Calculated properties

Zn3Se2S in Cmc21, orthorhombic; DFT (r2SCAN); energy of mixing from ZnS and ZnSe in the P63mc structure 4.283 meV/atom